Computed values

Formula	Case	Theory	Remark	Shortest bond length Mo-Mo [Å]	Longest bond length Mo-Mo [Å]	Bond length Mo-Si (to the adsorbate) [Å]
clean (110) surface of molybdenum	surface Mo atom (bonded to 10 Mo, and to Si of the adsorbate; 0.1 Å above the adsorbate-free surface's top heavy atom) beside intact adsorbed SiH3, coverage 0.89 × 10¹⁴ cm⁻²	r2SCAN+rVV10	at best metastable, as a reacted form is lower	2.69	3.17	2.57